| crystal | symmetry | case | functional | remark | result |
|---|---|---|---|---|---|
| monoclinic SrTeSe₂ | Pm, No. 6 | substitutional Br impurity at the Se site, growth environment most conducive to this defect, lattice site 2c (0.51, 0.25, 0.14) | r2SCAN+rVV10 with HSE06 band edges | - | formation energy with Fermi level at valence band top (charge +1) 0.17 eV; formation energy with Fermi level at valence band top (charge 0) 1.10 eV |
| tetragonal strontium hafnate | I4/mcm, No. 140 | substitutional La impurity at the Sr site, defect formation energy minimized over growth conditions | r2SCAN with HSE06 band edges | further charges may be stable; The perfect crystal gains by a distortion that a defect or a carrier set off in another calculation, so it is probably unstable at 0 K, and these numbers are for the undistorted form | formation energy with Fermi level at valence band top (charge +1) -4.48 eV |
| KCdSb | P4/nmm | K vacancy, in the growth that favours it most | r2SCAN+rVV10 with HSE06 band edges | - | formation energy with Fermi level at valence band top (charge 0) 0.61 eV; formation energy with Fermi level at valence band top (charge -1) 0.65 eV |
| orthorhombic TaCuRb₂Se₄ | Fddd, No. 70 | substitutional N impurity at the Se site, defect formation energy minimized over growth conditions | r2SCAN+rVV10 with HSE06 band edges | further charges may be stable | formation energy with Fermi level at valence band top (charge 0) 2.36 eV; formation energy with Fermi level at valence band top (charge -1) 3.60 eV |
| monoclinic Mg₃Te₂Se | Cc, No. 9 | H interstitial, defect formation energy minimized over growth conditions | r2SCAN+rVV10 with HSE06 band edges | - | formation energy with Fermi level at valence band top (charge +1) 0.64 eV; formation energy with Fermi level at valence band top (charge -1) 3.45 eV |
| monoclinic Al₂Ca₃P₄ | C2/c, No. 15 | Al vacancy, defect formation energy minimized over growth conditions | r2SCAN with HSE06 band edges | further charges may be stable | formation energy with Fermi level at valence band top (charge -3) 4.93 eV |
| tetragonal Al₂GeSe | I4̄2d, No. 122 | Ge vacancy, defect formation energy minimized over growth conditions | r2SCAN with HSE06 band edges | further charges may be stable | formation energy with Fermi level at valence band top (charge -4) 9.12 eV |
| orthorhombic potassium tritelluride | Pnma, No. 62 | substitutional As impurity at the Te site, growth environment most conducive to this defect, lattice site 4c (0.38, 0.25, 0.19) | r2SCAN+rVV10 with HSE06 band edges | further charges may be stable | formation energy with Fermi level at valence band top (charge 0) 0.48 eV; formation energy with Fermi level at valence band top (charge -1) 1.41 eV |
| scheelite-type lutetium orthovanadate | - | vanadium self-interstitial, defect formation energy minimized over growth conditions | r2SCAN with HSE06 band edges | - | formation energy with Fermi level at valence band top (charge -1) 5.54 eV |
| monoclinic Al₂Cu₂TeSe₃ | C2, No. 5 | Te vacancy, defect formation energy minimized over growth conditions | r2SCAN with HSE06 band edges | - | formation energy with Fermi level at valence band top (charge +2) 1.42 eV; formation energy with Fermi level at valence band top (charge +1) 2.51 eV; formation energy with Fermi level at valence band top (charge 0) 2.71 eV; formation energy with Fermi level at valence band top (charge -1) 3.99 eV; formation energy with Fermi level at valence band top (charge -2) 5.87 eV |
| KTaS5 | P21/c | F on S's site, site 4e at 0.45 0.08 0.05, in the growth that favours it most | r2SCAN with HSE06 band edges | - | formation energy with Fermi level at valence band top (charge +1) 0.09 eV; formation energy with Fermi level at valence band top (charge 0) 1.35 eV; formation energy with Fermi level at valence band top (charge -1) 2.73 eV |
| hexagonal Tb₃WO₉B | P6₃, No. 173 | substitutional Zr impurity at the Tb site, defect formation energy minimized over growth conditions | r2SCAN with HSE06 band edges | further charges may be stable | formation energy with Fermi level at valence band top (charge +1) -3.04 eV; formation energy with Fermi level at valence band top (charge 0) 0.91 eV; formation energy with Fermi level at valence band top (charge -1) 6.39 eV |